Computed values

MgBeSe$_{2}$ [Cm, #8], (010) slab, t$_{film}$ = 9.6 Å / r2SCAN+D3(BJ)-ATM / ionization energy: 6.2 eV
Cu$_{6}$Ru$_{6}$NbIr$_{3}$ [P3m1, #156] / r²SCAN / ρ$_{calc}$: 12.82 g/cm3 / average distance from each atom to its closest neighbor: 2.579 Å / a: 5.403 Å / lattice constant c: 8.490 Å / mean nearest-neighbour (NN) distance of iridium for a coordination number of 12: 2.678 Å / mean nearest-neighbour (NN) distance of niobium for a coordination number of 12: 2.686 Å
NaBi$_{2}$ [Fd-3m, #227] / r²SCAN / a: 9.376 Å
W2Cr2CN3 [P-6m2], Mo substituting for W, 25% Mo / BEEF-vdW / D(E) averaged from about 0.4 eV below to about 0.4 eV above E$_{F}$: 0.592 states/eV per atom